At the DFT-r2SCAN level, an O atom (bonded to 2 Ga; to 3 Ga without the defect; 1.85 Å from the defect) at an O vacancy (charge +2; the missing O was bonded to 4 Ga; nearest metals Ga at 1.9 Å, Ga at 2.1 Å, Ga at 2.2 Å, Ga at 2.4 Å and Ga at 3.6 Å) in amorphous gallium zinc oxide with an atomic Ga:Zn ratio of 5:1 (remark: such values missed their lab check; a learned potential made the glass) shows an electric quadrupole coupling constant C_Q of the O-17 nucleus of 4.93 MHz and an asymmetry parameter η of the electric field gradient tensor of 0.88. At the LAK on r²SCAN geometries level, an O atom (bonded to 3 Ga at 1.86 to 1.88 Å) in InGaZnO4 (amorphous, quench rate = 3 K/ps) (sample 3, generated by quenching, no defect introduced) (remark: such values missed their lab check; a learned potential made the glass) shows an electric quadrupole coupling constant C_Q of the O-17 nucleus of 5.95 MHz.